We ran r2SCAN+rVV10//rev-vdW-DF2 on atomic Mo adlayer on Si-terminated Mo3Si(110) (supercell area of 1.35 nm²) (remark: not checked against measurements; at best metastable in rev-vdW-DF2) and found that its mean formation energy per adsorbate (18.5 per nm², against Mo(s)) is 0.49 eV.
When an adlayer of CH3C on Ru/Si-terminated CsCl-type RuSi(110) (0.97 nm² cell) is calculated with optB88-vdW//rev-vdW-DF2 (remark: not checked against measurements), the mean formation energy per adsorbate (9.3 per nm², against CH4(g) and H2(g)) is 2.27 eV and the mean formation energy per adsorbate (10.3 per nm², against CH4(g) and H2(g)) is 2.46 eV.
When an adlayer of SiH on Ru(10-15) (1.35 nm² cell) is calculated with optB88-vdW//rev-vdW-DF2 (remark: at best metastable in rev-vdW-DF2), the mean formation energy per adsorbate (3.0 per nm², against SiH4(g) and H2(g)) is -2.16 eV and the mean formation energy per adsorbate (14.8 per nm², against SiH4(g) and H2(g)) is -1.31 eV.
We ran optB88-vdW//rev-vdW-DF2 on an adlayer of atomic Ir on Ir(211) (1.09 nm² cell) (remark: not checked against measurements; lies above a mixture of thinner and denser layers in rev-vdW-DF2) and found that its mean formation energy per adsorbate (3.7 per nm², against Ir(s)) is 0.16 eV, its mean formation energy per adsorbate (9.1 per nm², against Ir(s)) is 0.09 eV, its mean formation energy per adsorbate (12.8 per nm², against Ir(s)) is 0.08 eV and its mean formation energy per adsorbate (14.6 per nm², against Ir(s)) is 0.06 eV.
When a layer of I* adatoms on Si-terminated TiSi(210) (axis convention b < c < a) (supercell area of 0.97 nm²) is calculated with r2SCAN+rVV10//rev-vdW-DF2 (remark: not checked against measurements; lies above a mixture of thinner and denser layers in rev-vdW-DF2), the mean formation energy per adsorbate (2.1 per nm², against I2(g)) is -1.66 eV.
When an adlayer of CN on Al-terminated RuAl(100) (1.07 nm² cell) is calculated with optB88-vdW//rev-vdW-DF2 (remark: not checked against measurements; the surface itself rearranges), the mean formation energy per adsorbate (9.3 per nm², against CH4(g), NH3(g) and H2(g)) is 2.23 eV.
We ran r2SCAN+rVV10//rev-vdW-DF2 on an adlayer of PtCp on Si-terminated PtSi(011) (axes b < a < c) (supercell area of 1.58 nm²) (remark: not checked against measurements; the surface itself rearranges) and found that its mean formation energy per adsorbate (3.8 per nm², against Pt(s), CH4(g) and H2(g)) is 5.89 eV and its mean formation energy per adsorbate (4.4 per nm², against Pt(s), CH4(g) and H2(g)) is 6.03 eV.
When surface-bound CH3C on the (111) facet of molybdenum (supercell area of 1.2 nm²) is calculated with optB88-vdW//rev-vdW-DF2, the mean formation energy per adsorbate (0.8 per nm², against CH4(g) and H2(g)) is 1.18 eV, the mean formation energy per adsorbate (1.7 per nm², against CH4(g) and H2(g)) is 1.02 eV, the mean formation energy per adsorbate (3.3 per nm², against CH4(g) and H2(g)) is 1.00 eV, the mean formation energy per adsorbate (4.2 per nm², against CH4(g) and H2(g)) is 1.00 eV, the mean formation energy per adsorbate (5.8 per nm², against CH4(g) and H2(g)) is 1.01 eV and the mean formation energy per adsorbate (6.7 per nm², against CH4(g) and H2(g)) is 1.19 eV.
We ran optB88-vdW//rev-vdW-DF2 on an adlayer of atomic F on Rh(111) (1.01 nm² cell) (remark: the surface itself rearranges) and found that its mean formation energy per adsorbate (17.9 per nm², against F2(g)) is -1.81 eV.
When an adlayer of Me-amd on Ni/Si-terminated NiSi(010) (axes b < a < c) (1.16 nm² cell, Me-amd: N,N'-dimethylacetamidinate) is calculated with r2SCAN+rVV10//rev-vdW-DF2 (remark: not checked against measurements), the mean formation energy per adsorbate (0.9 per nm², against CH4(g), NH3(g) and H2(g)) is 2.44 eV, the mean formation energy per adsorbate (1.7 per nm², against CH4(g), NH3(g) and H2(g)) is 2.60 eV, the mean formation energy per adsorbate (2.6 per nm², against CH4(g), NH3(g) and H2(g)) is 2.75 eV and the mean formation energy per adsorbate (3.5 per nm², against CH4(g), NH3(g) and H2(g)) is 3.12 eV.
When an adlayer of SiCl on W(110) (1.14 nm² cell) is calculated with RPBE//rev-vdW-DF2, the mean formation energy per adsorbate (0.9 per nm², against SiH4(g), HCl(g) and H2(g)) is -2.18 eV, the mean formation energy per adsorbate (3.5 per nm², against SiH4(g), HCl(g) and H2(g)) is -2.20 eV, the mean formation energy per adsorbate (5.3 per nm², against SiH4(g), HCl(g) and H2(g)) is -2.07 eV, the mean formation energy per adsorbate (7.0 per nm², against SiH4(g), HCl(g) and H2(g)) is -1.96 eV, the mean formation energy per adsorbate (8.8 per nm², against SiH4(g), HCl(g) and H2(g)) is -1.69 eV and the mean formation energy per adsorbate (10.5 per nm², against SiH4(g), HCl(g) and H2(g)) is -1.46 eV.
When adsorbed layer of I atoms on Al-terminated theta-CuAl2(001) (supercell area of 1.46 nm²) is calculated with rev-vdW-DF2 (remark: not checked against measurements; the surface itself rearranges), the mean formation energy per adsorbate (7.5 per nm², against I2(g)) is -1.41 eV and the mean formation energy per adsorbate (8.2 per nm², against I2(g)) is -1.35 eV.
When an adlayer of atomic I on Si-terminated hexagonal MoSi2(10-11) (1.07 nm² cell) is calculated with RPBE//rev-vdW-DF2 (remark: not checked against measurements), the mean formation energy per adsorbate (5.6 per nm², against I2(g)) is -0.75 eV.
When an adlayer of N(CH3)2 on Al-terminated γ-TiAl(110) (1.37 nm² cell) is calculated with optB88-vdW//rev-vdW-DF2 (remark: not checked against measurements), the mean formation energy per adsorbate (5.1 per nm², against CH4(g), NH3(g) and H2(g)) is 1.13 eV and the mean formation energy per adsorbate (5.8 per nm², against CH4(g), NH3(g) and H2(g)) is 1.31 eV.
We ran r2SCAN+rVV10//rev-vdW-DF2 on Si-terminated Mo5Si3(110) with an adlayer of CH3C (supercell area of 1.01 nm²) (remark: not checked against measurements; at best metastable in rev-vdW-DF2) and found that its mean formation energy per adsorbate (9.0 per nm², against CH4(g) and H2(g)) is 2.06 eV.
We ran rev-vdW-DF2 on a layer of Ti adatoms on the Si-terminated C49-TiSi2(021) surface (a < c < b setting) (supercell area of 1.36 nm²) (remark: not checked against measurements; lies above a mixture of thinner and denser layers in rev-vdW-DF2) and found that its mean formation energy per adsorbate (8.8 per nm², against Ti(s)) is -0.05 eV.